Computed values

crystal, space group, functional, result
orthorhombic RbCu2VS4, "Ama2, No. 40", r2SCAN shifted to the HSE06 gap, calculated onset above band gap 0.12 eV; onset of direct absorption at 10 per μm 2.58 eV; direct absorption at 589 nm 0.00 per μm; efficiency of an ideal solar cell 0.5 μm thick by direct absorption 16.1 %
tetragonal Ti2NbPtN, "P4/mmm, No. 123", r2SCAN meta-GGA, states at Fermi level with spin-orbit coupling 0.58 per eV per atom; cohesive energy with spin-orbit coupling 6.26 eV/atom
SrAgCl4, Pmmn, r2SCAN+rVV10, field gradient Vzz (Ag) 12.6 ×10²¹ V/m²; field gradient's asymmetry (Ag) 0.21; field gradient Vzz (Sr) 1.53 ×10²¹ V/m²; field gradient's asymmetry (Sr) 0.34; quadrupole coupling size (Sr) 11.2 MHz; highest NQR line (Sr) 1.86 MHz
tetragonal La2CoO4, "I4/mmm, No. 139", r2SCAN+U, mean Bader basin volume (La) 18.2 Å³; mean Bader basin volume (Co) 8.2 Å³; mean Bader basin volume (O) 12.8 Å³
tetragonal RhPt12Zn3, "P4/mmm, No. 123", r2SCAN meta-GGA, "sizes of spin moments (with spin-orbit coupling, Rh) 0.85 μB"
cubic SrLu2O4, "Fd-3m, No. 227", r2SCAN meta-GGA, "electrons per atom (filled shells, Lu 5d) 1.2; band centre from the valence band top (filled shells, Lu 5d) -2.28 eV; electrons per atom (filled shells, Lu 4f) 14; band centre from the valence band top (filled shells, Lu 4f) -1.59 eV; electrons per atom (filled shells, O 2p) 5.0; band centre from the valence band top (filled shells, O 2p) -1.73 eV"
hexagonal Mg14NiBi, "P-6m2, No. 187", r2SCAN meta-GGA, elastic constant (C11) 67.9 GPa; elastic constant (C12) 36.7 GPa; elastic constant (C13) 28.8 GPa; elastic constant (C33) 72.9 GPa; elastic constant (C44) 19.7 GPa
monoclinic Na2Fe(SO4)F3, "P2_1/m, No. 11", r2SCAN+U, "electrons per atom (filled shells, F 2p) 5.7; band centre from the valence band top (filled shells, F 2p) -3.16 eV"